Computed values

Task: estimate the rev-vdW-DF2//r2SCAN+rVV10 result for the etch step (*O)SiF3 + HF(g) → *OH + SiF4(g) (HF breaking the last Si-O back bond; once the site has reacted with 2 HF) on amorphous SiO2 (4.1 OH/nm²) (starting geometry around one Si atom: Si-F bonds of 1.56, 1.57 and 1.57 Å, Si-O bond of 1.60 Å, in a cell of 1.45 nm²) (remark: not checked against measurements; a better way to the gas may need less; one patch of a glass that a learned potential made; one site of one small amorphous model; the surface is metastable, as it has a lower form).
Answer: desorption energy of the gaseous product 0.31 eV

Task: estimate the HSE06-D3(BJ)//r2SCAN+rVV10 result for the etch step (*Si)2(*SiF)Si• + Cl2(g) → (*Si)2(*SiF)SiCl + Cl(g) (the dangling bond taking Cl from Cl2) on (2×1)-reconstructed Si(100) carrying one F on every dimer atom (surface unit cell of 1.18 nm²) (remark: not checked against measurements; other bonds change too; the path was followed in a higher electronic state).
Answer: desorption energy of the gaseous product 1.79 eV